First-principles data

DFT (r2SCAN) predicts that TiBi₇Si₈O₂₈ [P1] (remark: the magnetic order is undecided) has a largest atomic magnetic moment of 0.70 μB, a saturation magnetization of 0.02 T and an energy advantage of parallel spin alignment over the best alternative arrangement of 0.0 meV per magnetic atom. BEEF-vdW, on RPBE's structures gives the (110) surface of B2 FeCo [Pm-3m] a BEEF-vdW oxygen adsorption energy E_ads of -0.63 eV. DFT (r2SCAN) gives caesium zirconate [Cmcm] a hole self-trapping energy of 0.74 eV, a hole polaron level above the VBM of 2.14 eV and a STH level depth on oxygen of 2.14 eV. r2SCAN+D4 gives Ac₄N₃ [R3̄m] a K_0 of 68 GPa. hybrid DFT (HSE06) gives Na2HfSe3 [C2/m] a calculated minimum vertical gap between the valence and conduction bands of 2.56 eV and a calculated band gap in the presence of spin-orbit coupling of 2.22 eV. Experiment gives ZnSe (F-43m) a bulk modulus of 62.4 GPa (zincblende). DFT (r2SCAN) gives sphalerite zinc(II) selenide a K_0 of 65 GPa. a hydrogen-like model (on r2SCAN+rVV10's band mass) predicts that P at the Te position (PTe) in BiSb₇Te₁₂ [C2/m] (remark: a hydrogen-like estimate) has an acceptor level position above E_v of 0.00 eV and a depth ΔE of the deepest defect level from the closer of E_c and E_v of 0.00 eV. HSEsol predicts that Ca8Y7Bi8AlSe32 [Cm] (remark: with spin-orbit coupling) has a decomposition energy ΔE_d (compound minus competing phases) of 48 meV atom⁻¹. DFT (r2SCAN) predicts that NiTi6N4 [I4/mmm] has a volume per atom of 11 Å^3/atom. DFT (r2SCAN) predicts that the (021) surface of SrSeO4 [P21/c] has a surface energy γ of 0.5 J/m^2. G₀W₀@r2SCAN, before the exciton gives rock-salt calcia [Fm3̄m] a calculated G0W0 band gap without excitonic effects of 6.45 eV. DFT (r2SCAN) predicts that the (221) facet of WNb₂B₂ [P4/mbm] has a surface energy γ of 3.6 J/m^2. When MgCu2O3 (Pmmn) is measured, the ordered moment is 0.32 μB (for Cu, very low temperature). DFT (r2SCAN) predicts that güggenite (MgCu₂O₃) has a largest atomic magnetic moment of 0.56 μB, a saturation magnetization of 0.00 T and an energy advantage of parallel spin alignment over the best alternative arrangement of -115 meV per magnetic atom. Measurements on Cd3Au (P63cm) find a density of 10.88 g/cm³ (Cu3P type, X-ray density, X-ray diffraction). r2SCAN+rVV10 gives Cd₃Au [P6₃cm] a density of 10.88 g/cm^3, a decomposition energy ΔE_d (compound minus competing phases) of -22 meV atom⁻¹, an energy of cohesion of 2.11 eV per atom and an electronic density of states at the Fermi level N(E_F) of 0.20 per eV per atom. DFT (r2SCAN) predicts that Cd in an interstitial position (Cdᵢ) in Zr₂Ba₃O₇ [I4/mmm] has a binding energy of a single interstitial Cd atom of -4.73 eV, a volume occupied by a single inserted Cd atom of 22.4 Å^3 and a change in total magnetic moment of the cell on adding one Cd atom of 0.00 μB. hybrid DFT (HSE06) predicts that Ca3Si2As4 [P21/c] has a magnetic moment of 0.0 Bohr magnetons per atom.